Relaxed structures from a DFT study of a Ga vacancy near the interface of pseudomorphic Al0.25Ga0.75N on GaN(0001)

They can include metastable forms and reference structures, such as a clean host or a free molecule. Learned potentials proposed many of the starting structures, and made any amorphous part.

A periodic cell (Al40Ga279N320, charge +3), relaxed in HSE06:
639
Lattice="12.7344 11.0283 0 -12.7344 11.0283 0 0 0 25.7721" pbc="T T T"
N 0.009 1.84 0.711
N -4.772 4.593 0.71
N -1.581 4.592 0.71
N 1.603 4.591 0.709
N 4.797 4.588 0.685
N 0.009 7.348 0.668
N 3.193 7.35 0.71
N 6.376 7.35 0.662
N -6.362 7.352 0.669
N -3.178 7.352 0.713
N -11.134 10.109 0.713
N -7.953 10.11 0.716
N -4.768 10.107 0.718
N -1.588 10.104 0.719
N 1.6 10.104 0.714
N 4.779 10.105 0.711
N 7.966 10.107 0.708
N 11.146 10.108 0.71
N -9.542 12.867 0.666
N -6.358 12.877 0.691
N -3.177 12.869 0.663
N 0.006 12.866 0.719
N 3.188 12.865 0.669
N 6.372 12.867 0.71
N 9.557 12.865 0.665
N -4.77 15.623 0.675
N -1.588 15.62 0.707
N 1.594 15.622 0.717
N 4.782 15.622 0.712
N -3.18 18.382 0.712
N 0.005 18.381 0.671
N 3.189 18.384 0.713
Ga -3.178 3.67 1.339
Ga 3.196 3.67 1.337
Ga -4.775 6.433 1.341
Ga -1.581 6.433 1.341
Ga 1.593 6.434 1.343
Ga 4.787 6.431 1.338
Ga -6.363 9.18 1.348
Ga 0.007 9.18 1.345
Ga 6.373 9.188 1.343
Ga -11.132 11.95 1.344
Ga -4.765 11.949 1.339
Ga -1.589 11.946 1.346
Ga 1.605 11.947 1.346
Ga -7.955 11.951 1.34
Ga 4.776 11.951 1.341
Ga 7.969 11.953 1.339
Ga 11.143 11.952 1.34
Ga -3.178 14.698 1.34
Ga 3.19 14.697 1.343
Ga -4.774 17.462 1.34
Ga -1.578 17.463 1.345
Ga 1.594 17.464 1.345
Ga 4.785 17.462 1.342
Ga 0.006 20.215 1.343
Ga 0.007 3.675 1.353
Ga -9.546 9.189 1.358
Ga -3.177 9.184 1.361
Ga 3.19 9.189 1.356
Ga 9.556 9.196 1.357
Ga -6.355 14.705 1.351
Ga 0.007 14.702 1.358
Ga 6.372 14.704 1.352
N -3.18 3.674 3.291
N 0.006 3.676 3.3
N 3.193 3.675 3.289
N -4.775 6.434 3.294
N -1.587 6.434 3.293
N 1.595 6.433 3.294
N 4.783 6.43 3.288
N -9.547 9.192 3.304
N -6.364 9.189 3.298
N -3.182 9.19 3.306
N 0.003 9.187 3.296
N 3.187 9.188 3.302
N 6.371 9.185 3.292
N 9.553 9.189 3.301
N -11.135 11.95 3.295
N -1.593 11.949 3.296
N 1.596 11.947 3.297
N 4.776 11.947 3.293
N 7.964 11.947 3.291
N 11.145 11.948 3.292
N -7.953 11.951 3.291
N -4.772 11.951 3.291
N -6.36 14.705 3.295
N -3.184 14.703 3.29
N 0 14.705 3.303
N 3.185 14.702 3.295
N 6.37 14.704 3.3
N -4.774 17.458 3.288
N -1.588 17.461 3.294
N 1.593 17.463 3.296
N 4.779 17.462 3.295
N 0.003 20.217 3.294
Ga 0.003 1.837 3.933
Ga -4.772 4.595 3.932
Ga -1.59 4.595 3.932
Ga 1.598 4.594 3.933
Ga 4.78 4.595 3.936
Ga -3.182 7.349 3.935
Ga 3.188 7.35 3.934
Ga -6.365 7.35 3.938
Ga 0.002 7.351 3.937
Ga 6.37 7.351 3.937
Ga -11.14 10.11 3.935
Ga -7.955 10.111 3.936
Ga -4.774 10.11 3.936
Ga -1.588 10.109 3.936
Ga 1.594 10.109 3.936
Ga 4.779 10.11 3.933
Ga 7.961 10.111 3.933
Ga 11.147 10.111 3.934
Ga -9.545 12.867 3.938
Ga -6.363 12.866 3.937
Ga -3.182 12.867 3.94
Ga 0.003 12.865 3.936
Ga 3.186 12.866 3.938
Ga 6.37 12.865 3.932
Ga 9.553 12.866 3.934
Ga -4.771 15.623 3.94
Ga -1.591 15.623 3.937
Ga 1.595 15.624 3.935
Ga 4.777 15.623 3.934
Ga -3.181 18.379 3.935
Ga 0.003 18.381 3.938
Ga 3.187 18.379 3.936
N 0.001 1.837 5.886
N -4.775 4.596 5.886
N -1.591 4.595 5.886
N 1.595 4.594 5.888
N 4.778 4.594 5.891
N 6.368 7.35 5.891
N -6.368 7.353 5.89
N -3.184 7.353 5.888
N 0 7.353 5.889
N 3.186 7.351 5.888
N -11.143 10.11 5.888
N -7.959 10.113 5.891
N -4.776 10.113 5.892
N -1.592 10.111 5.89
N 1.591 10.11 5.889
N 4.776 10.11 5.886
N 7.958 10.109 5.886
N 11.143 10.109 5.887
N -9.548 12.868 5.893
N -6.366 12.869 5.893
N -3.186 12.868 5.895
N -0.001 12.866 5.889
N 3.182 12.867 5.89
N 6.367 12.866 5.886
N 9.551 12.866 5.886
N -4.776 15.623 5.893
N -1.595 15.623 5.891
N 1.59 15.624 5.889
N 4.774 15.624 5.888
N -3.186 18.379 5.888
N -0.001 18.38 5.89
N 3.183 18.38 5.889
Ga -3.185 3.676 6.521
Ga -0.001 3.676 6.521
Ga 3.185 3.678 6.528
Ga -4.776 6.432 6.523
Ga -1.593 6.433 6.522
Ga 1.592 6.434 6.521
Ga 4.775 6.432 6.528
Ga -9.552 9.19 6.524
Ga -6.368 9.19 6.524
Ga -3.184 9.19 6.524
Ga 0 9.191 6.524
Ga 3.184 9.192 6.522
Ga 6.367 9.193 6.521
Ga 9.55 9.191 6.522
Ga -11.144 11.947 6.522
Ga -7.957 11.948 6.53
Ga -4.777 11.948 6.531
Ga -1.591 11.948 6.526
Ga 1.591 11.948 6.525
Ga 4.775 11.949 6.523
Ga 7.958 11.949 6.521
Ga 11.142 11.948 6.521
Ga -6.367 14.705 6.533
Ga -3.185 14.706 6.532
Ga 0 14.704 6.526
Ga 3.182 14.705 6.525
Ga 6.366 14.705 6.522
Ga -4.775 17.461 6.53
Ga -1.592 17.462 6.525
Ga 1.591 17.461 6.526
Ga 4.774 17.461 6.524
Ga -0.001 20.219 6.524
N -3.187 3.677 8.476
N -0.003 3.676 8.479
N 3.184 3.679 8.489
N -4.779 6.433 8.479
N -1.595 6.434 8.478
N 1.588 6.435 8.477
N 4.772 6.43 8.488
N -9.555 9.19 8.483
N -6.37 9.19 8.481
N -3.187 9.192 8.484
N -0.004 9.193 8.48
N 3.18 9.193 8.48
N 6.364 9.193 8.476
N 9.547 9.191 8.48
N -11.146 11.947 8.479
N -7.957 11.95 8.492
N -1.595 11.949 8.483
N 4.771 11.95 8.478
N 7.955 11.949 8.476
N 11.139 11.948 8.477
N -4.782 11.95 8.493
N 1.586 11.95 8.482
N -6.37 14.705 8.499
N -3.191 14.708 8.493
N -0.005 14.705 8.485
N 3.178 14.706 8.481
N 6.363 14.705 8.48
N -4.778 17.458 8.49
N -1.595 17.462 8.48
N 1.587 17.461 8.482
N 4.771 17.461 8.48
N -0.004 20.218 8.48
Ga -0.005 1.837 9.11
Ga -4.779 4.595 9.111
Ga -1.599 4.596 9.109
Ga 1.585 4.599 9.108
Ga 4.773 4.596 9.126
Ga -6.371 7.349 9.11
Ga -3.188 7.35 9.111
Ga -0.006 7.354 9.108
Ga 3.176 7.356 9.108
Ga 6.364 7.359 9.107
Ga -11.149 10.109 9.112
Ga -7.962 10.105 9.111
Ga -4.78 10.107 9.113
Ga -1.594 10.112 9.115
Ga 1.586 10.113 9.112
Ga 4.772 10.114 9.11
Ga 7.955 10.114 9.11
Ga 11.14 10.111 9.111
Ga -9.558 12.865 9.107
Ga -6.37 12.869 9.13
Ga -3.184 12.866 9.114
Ga -0.004 12.868 9.118
Ga 3.18 12.869 9.111
Ga 6.363 12.867 9.111
Ga 9.546 12.867 9.108
Ga -4.78 15.625 9.13
Ga -1.594 15.627 9.116
Ga 1.588 15.624 9.117
Ga 4.77 15.624 9.113
Ga -3.182 18.383 9.112
Ga -0.003 18.381 9.114
Ga 3.179 18.377 9.114
N -0.007 1.836 11.07
N -4.781 4.597 11.07
N -1.602 4.598 11.069
N 1.583 4.601 11.069
N 4.773 4.595 11.109
N -3.19 7.349 11.071
N -6.374 7.351 11.067
N -0.008 7.355 11.066
N 3.172 7.357 11.068
N 6.361 7.362 11.063
N -11.152 10.108 11.073
N -7.964 10.105 11.073
N -4.784 10.108 11.076
N -1.597 10.115 11.077
N 1.581 10.116 11.072
N 4.77 10.116 11.069
N 7.952 10.115 11.068
N 11.14 10.113 11.07
N -9.561 12.864 11.067
N -6.372 12.872 11.115
N -3.187 12.867 11.074
N -0.01 12.869 11.082
N 3.175 12.87 11.068
N 6.361 12.866 11.07
N 9.545 12.868 11.064
N -4.786 15.624 11.111
N -1.6 15.628 11.077
N 1.583 15.625 11.079
N 4.764 15.625 11.073
N -3.184 18.382 11.072
N -0.008 18.379 11.072
N 3.175 18.375 11.074
Ga -3.193 3.674 11.702
Ga -0.013 3.676 11.688
Ga 3.16 3.67 11.69
Ga -4.784 6.431 11.703
Ga -1.597 6.434 11.702
Ga 1.58 6.44 11.699
Ga 4.768 6.457 11.689
Ga -9.562 9.184 11.692
Ga -6.374 9.181 11.703
Ga -3.186 9.185 11.692
Ga -0.006 9.191 11.704
Ga 3.176 9.201 11.689
Ga 6.361 9.202 11.701
Ga 9.546 9.198 11.692
Ga -11.155 11.944 11.702
Ga -7.98 11.937 11.693
Ga -4.765 11.939 11.701
Ga -1.596 11.949 11.715
Ga 1.587 11.954 11.707
Ga 4.767 11.955 11.704
Ga 7.954 11.953 11.704
Ga 11.132 11.95 11.702
Ga -6.373 14.708 11.732
Ga -3.176 14.7 11.703
Ga -0.008 14.709 11.706
Ga 3.175 14.704 11.709
Ga 6.359 14.705 11.693
Ga -4.781 17.485 11.694
Ga -1.595 17.463 11.715
Ga 1.581 17.461 11.71
Ga 4.769 17.46 11.705
Ga -0.009 20.215 11.706
N -0.015 3.675 13.642
N -9.565 9.182 13.646
N -3.186 9.184 13.647
N 3.172 9.206 13.642
N 9.543 9.202 13.642
N 6.356 14.707 13.644
N -3.195 3.643 13.666
N 3.151 3.636 13.66
N -4.813 6.449 13.668
N -1.568 6.449 13.667
N 1.552 6.455 13.667
N 4.789 6.479 13.656
N -6.375 9.152 13.672
N -0.008 9.16 13.67
N 6.358 9.169 13.664
N -8.012 11.947 13.665
N -11.124 11.961 13.668
N -4.734 11.95 13.677
N -1.635 11.969 13.688
N 1.609 11.973 13.672
N 4.735 11.973 13.668
N 7.98 11.97 13.667
N 11.104 11.968 13.666
N -3.179 14.667 13.675
N -0.018 14.71 13.666
N 3.169 14.674 13.674
N -4.81 17.51 13.656
N -1.574 17.472 13.685
N 1.548 17.476 13.676
N 4.795 17.478 13.67
N -0.012 20.181 13.672
N -6.377 14.709 13.808
Ga 4.684 4.649 14.214
Ga -6.376 12.779 14.222
Ga -4.706 15.689 14.234
Ga -0.014 1.839 14.276
Ga -4.788 4.592 14.279
Ga -1.606 4.593 14.276
Ga 1.556 4.602 14.272
Al -6.376 7.342 14.265
Ga -3.191 7.344 14.277
Al -0.013 7.356 14.263
Ga 3.159 7.381 14.273
Al 6.36 7.376 14.263
Ga -11.156 10.103 14.278
Ga -7.978 10.082 14.276
Ga -4.774 10.081 14.277
Ga -1.599 10.107 14.28
Ga 1.581 10.12 14.278
Ga 4.766 10.122 14.279
Ga 7.953 10.118 14.282
Ga 11.133 10.115 14.281
Al -9.572 12.859 14.259
Al -3.185 12.872 14.287
Ga -0.006 12.872 14.29
Al 3.174 12.872 14.269
Ga 6.359 12.872 14.28
Al 9.541 12.869 14.266
Ga -1.597 15.625 14.314
Ga 1.579 15.623 14.292
Ga 4.766 15.621 14.282
Ga -3.182 18.407 14.292
Al -0.011 18.38 14.275
Ga 3.171 18.372 14.281
N -0.003 1.875 16.237
N -4.816 4.576 16.239
N -1.57 4.577 16.237
N 1.551 4.582 16.238
N 4.764 4.601 16.223
N -6.377 7.346 16.165
N -3.19 7.381 16.238
N -0.01 7.355 16.163
N 3.168 7.4 16.236
N 6.348 7.366 16.15
N -11.121 10.091 16.24
N -7.998 10.086 16.243
N -4.752 10.082 16.244
N -1.634 10.097 16.244
N 1.608 10.102 16.239
N 4.733 10.104 16.237
N 7.98 10.098 16.242
N 11.108 10.099 16.239
N -9.556 12.868 16.165
N -6.374 12.878 16.237
N -3.206 12.891 16.212
N 3.168 12.873 16.167
N 6.358 12.905 16.239
N 9.545 12.869 16.164
Al -6.382 14.717 16.165
N -4.812 15.644 16.227
N 4.789 15.604 16.242
N -3.19 18.427 16.238
N -0.017 18.375 16.175
N 3.17 18.409 16.243
N -0.017 12.908 16.254
N -1.626 15.592 16.308
N 1.528 15.603 16.256
Ga -3.195 3.667 16.837
Al -0.015 3.675 16.826
Ga 3.16 3.666 16.809
Ga -4.79 6.429 16.838
Ga -1.592 6.432 16.836
Ga 1.573 6.446 16.829
Ga 4.776 6.473 16.807
Al -9.568 9.179 16.829
Ga -6.377 9.165 16.832
Al -3.183 9.176 16.83
Ga -0.005 9.185 16.835
Al 3.173 9.211 16.826
Ga 6.357 9.198 16.843
Al 9.544 9.201 16.843
Ga -11.153 11.945 16.835
Ga -7.986 11.939 16.813
Ga -4.769 11.928 16.822
Ga -1.599 11.95 16.84
Ga 1.59 11.96 16.842
Ga 4.759 11.964 16.838
Ga 7.957 11.958 16.84
Ga 11.126 11.955 16.838
Ga 3.165 14.7 16.842
Al 6.355 14.705 16.836
Ga 1.568 17.464 16.846
Ga 4.769 17.458 16.84
Ga -0.014 20.211 16.84
Ga -3.272 14.717 16.885
Al -0.032 14.705 16.859
Ga -4.801 17.509 16.909
Ga -1.61 17.478 16.854
N -0.004 3.673 18.723
N -9.566 9.18 18.726
N -3.168 9.166 18.728
N 3.171 9.219 18.724
N 9.567 9.228 18.735
N 6.356 14.709 18.731
N -3.188 3.641 18.798
N 3.193 3.637 18.784
N -4.81 6.448 18.799
N -1.554 6.443 18.797
N 1.563 6.454 18.796
N 4.798 6.491 18.779
N -6.375 9.138 18.799
N 0.003 9.149 18.797
N 6.336 9.195 18.805
N -4.728 11.911 18.796
N -11.099 11.971 18.798
N -7.99 11.962 18.785
N -1.625 11.959 18.803
N 1.61 11.978 18.805
N 4.729 11.99 18.798
N 7.987 11.978 18.8
N 11.117 11.982 18.798
N -0.062 14.706 18.758
N 3.158 14.675 18.802
N -1.579 17.486 18.82
N 1.54 17.479 18.807
N 4.796 17.476 18.8
N -4.821 17.617 18.776
N -0.002 20.187 18.801
N -3.365 14.67 19.016
Ga -0.001 1.845 19.403
Ga -4.789 4.585 19.404
Ga -1.597 4.586 19.404
Ga 1.529 4.604 19.401
Al -6.375 7.325 19.405
Ga -3.179 7.329 19.406
Al -0.006 7.351 19.402
Ga 3.148 7.425 19.399
Al 6.405 7.38 19.371
Ga -7.992 10.036 19.407
Ga -4.75 10.004 19.413
Ga -11.145 10.104 19.405
Ga -1.586 10.078 19.409
Ga 1.587 10.123 19.407
Ga 4.758 10.14 19.397
Ga 7.963 10.115 19.389
Ga 11.14 10.124 19.399
Al -9.556 12.86 19.412
Ga -0.001 12.875 19.423
Al 3.174 12.878 19.406
Ga 6.363 12.881 19.402
Al 9.549 12.87 19.4
Ga 1.568 15.623 19.41
Ga 4.77 15.615 19.405
Ga -3.232 18.4 19.365
Al -0.009 18.392 19.409
Ga 3.17 18.37 19.407
Ga 4.486 4.8 19.485
Ga -6.35 12.501 19.508
Al -3.171 12.743 19.461
Ga -1.582 15.676 19.471
N -4.594 14.916 19.636
N -4.652 15.111 20.881
N 4.838 4.577 21.32
N -6.366 7.341 21.293
N 0.012 7.338 21.29
N 6.357 7.372 21.284
N -3.142 12.777 21.322
N -9.538 12.861 21.291
N 3.182 12.87 21.296
N 9.558 12.869 21.292
N 0.005 18.386 21.3
N 0.015 1.881 21.359
N -4.803 4.572 21.362
N -1.549 4.571 21.36
N 1.581 4.572 21.354
N -3.177 7.373 21.362
N 3.197 7.386 21.356
N -11.1 10.092 21.361
N -7.99 10.072 21.358
N -4.737 10.06 21.363
N -1.61 10.057 21.364
N 1.625 10.086 21.364
N 4.729 10.106 21.36
N 7.997 10.095 21.36
N 11.136 10.113 21.361
N -6.37 12.828 21.357
N 0.007 12.896 21.377
N 6.369 12.905 21.362
N -1.51 15.617 21.398
N 1.571 15.606 21.367
N 4.811 15.602 21.363
N -3.145 18.449 21.356
N 3.185 18.412 21.363
Al -6.392 14.626 21.874
Ga 3.167 3.64 21.988
Ga -3.18 3.668 21.971
Al 0.004 3.675 21.974
Ga -4.78 6.425 21.974
Ga -1.577 6.426 21.973
Ga 1.59 6.436 21.975
Ga 4.792 6.472 21.993
Al -9.556 9.174 21.977
Ga -6.367 9.153 21.982
Al -3.168 9.16 21.981
Ga 0.016 9.16 21.978
Al 3.184 9.198 21.976
Al 9.585 9.249 21.966
Ga 6.348 9.252 21.968
Ga -11.142 11.944 21.974
Ga -8.006 11.903 22.002
Ga -4.727 11.888 22.017
Ga -1.543 11.89 22
Ga 1.616 11.946 21.98
Ga 4.767 11.97 21.974
Ga 7.971 11.966 21.967
Ga 11.144 11.969 21.972
Ga -3.019 14.596 21.971
Al 0.048 14.694 21.993
Ga 3.195 14.697 21.976
Al 6.371 14.704 21.971
Ga -1.559 17.486 21.997
Ga 1.59 17.465 21.977
Ga 4.784 17.456 21.974
Ga -4.765 17.828 22.04
Ga 0.011 20.217 21.975
N -6.326 14.709 23.752
N -3.175 3.637 23.924
N 3.207 3.635 23.918
N 0.016 3.677 23.861
N -1.548 6.449 23.925
N 1.569 6.448 23.922
N 4.821 6.448 23.92
N -4.804 6.451 23.926
N -6.362 9.147 23.928
N 0.01 9.143 23.928
N -9.543 9.191 23.865
N -3.176 9.184 23.867
N 3.192 9.184 23.863
N 6.374 9.15 23.918
N 9.559 9.193 23.857
N -11.097 11.969 23.923
N -7.983 11.966 23.93
N -4.731 11.955 23.937
N -1.611 11.955 23.939
N 1.635 11.961 23.93
N 4.747 11.967 23.926
N 8 11.968 23.922
N 11.118 11.972 23.924
N -3.175 14.658 23.887
N 0.011 14.697 23.876
N 3.189 14.663 23.928
N 6.373 14.704 23.863
N -4.799 17.484 23.898
N -1.548 17.483 23.937
N 1.564 17.48 23.929
N 4.814 17.479 23.926
N 0.008 20.181 23.928
Ga 0.008 1.845 24.537
Ga -4.774 4.589 24.534
Ga -1.58 4.589 24.535
Ga 1.595 4.593 24.539
Ga 4.805 4.588 24.514
Al -6.362 7.343 24.547
Ga -3.177 7.346 24.538
Al 0.006 7.346 24.546
Ga 3.183 7.359 24.541
Ga -11.13 10.107 24.539
Ga -7.957 10.094 24.548
Ga -1.586 10.09 24.549
Ga 1.603 10.102 24.54
Ga 4.772 10.113 24.538
Ga 7.971 10.116 24.535
Ga 11.151 10.116 24.537
Ga -6.353 12.869 24.521
Al -3.167 12.85 24.549
Ga 0.017 12.864 24.549
Al 3.191 12.866 24.547
Ga 6.374 12.874 24.534
Al 9.557 12.869 24.542
Ga -4.762 15.612 24.507
Ga -1.565 15.623 24.54
Ga 1.602 15.621 24.544
Ga 4.787 15.618 24.536
Ga 3.192 18.382 24.538
Al 6.358 7.365 24.555
Ga -4.763 10.084 24.551
Al -9.546 12.862 24.551
Ga -3.147 18.404 24.554
Al 0.017 18.386 24.552
